First-principles data

compound; symmetry; system; theory; remark; work function Φ [eV]
Rh3Cu(11-20); P-6m2, no. 187; film thickness 4.0 Å; DFT-r2SCAN; -; 4.3
CoPtCu4; P-3m1; (10-10) surface, 4.5 Å film; DFT-r2SCAN; -; 4.7
InSbTe2; P21/m, no. 11; sheet, number of layers: 1; DFT (LDA); -; 4.3
CeSbTe; -; (001) film, about 9 Å thick, with sulfur in place of the outermost tellurium; optPBE-vdW; -; 4.4
HfTiNi2(11-20); R-3m, no. 166; film thickness 4.1 Å; DFT-r2SCAN; -; 3.7
Ru3Co2Ni2(010); Cm, no. 8; film thickness 5.1 Å; DFT-HSE06; doubtful: the run may have ended in a false, metastable or unconverged electronic or spin state; 4.2
Nb2GaC MAX phase(11-20); P63/mmc, no. 194; film thickness 7.8 Å; DFT-PBEsol; -; 3.6
GdScGe; I4/mmm; (001) surface, 15.5 Å film; DFT-r2SCAN; -; 2.7
YRe4Si2(001); P42/mnm, no. 136; film thickness 10.3 Å; r2SCAN+D3(BJ); -; 4.6
ZrPdSb(001); Pnma, no. 62; film thickness 7.9 Å; mBEEF; -; 3.8
Hf3Pd2NiGaAl2; -; (010) film, film thickness ca. 12 Å, Miller–Bravais indices {10-10} in the hexagonal parent, Pt substitution at the outermost Pd positions; DFT-r2SCAN; -; 4.2
Zr3FeN; Cmcm; (110) surface, 9.3 Å film; DFT-HSE06; -; 3.0
BaPdSi3(100); I4mm, no. 107; film thickness 8.7 Å; MS-PBEl; -; 3.4
Mn3Rh; -; (111) film, thickness t ≈ 8 Å; BLYP; -; 4.4
TiRh5Ga4(110); P4/mmm, no. 123; film thickness 6.2 Å; r2SCAN+SOC; -; 4.7
V7Ge(100); I4/mmm, no. 139; film thickness 10.5 Å; vdW-DF2; -; 4.8
Hf4TiN5; I4/m; (001) surface, 6.7 Å film; DFT-PBEsol; -; 2.3
Ca4La(11-20); R-3m, no. 166; film thickness 7.6 Å; vdW-DF-C09; -; 1.7
MgYRh(10-10); P-62m, no. 189; film thickness 12.5 Å; DFT-HSE06; -; 3.0
HfSSe; -; neutral v_S in a sheet, 36 atoms per supercell; DFT (LDA); -; 5.0
HfIrSn; F-43m; (110) surface, 11.1 Å film; optB88-vdW; -; 4.0
Y3RhGa3Sn2(10-10); P-62m, no. 189; film thickness 18.6 Å; DFT (LDA); -; 3.3
ReCr2O6(100); P42/mnm, no. 136; film thickness 4.5 Å; DFT-PBEsol; -; 5.2
Au3CuIn2Sn6(10-10); P-3m1, no. 164; film thickness 7.6 Å; DFT-PBEsol; doubtful: the k-mesh, or the interpolation on it, may be too coarse; 4.1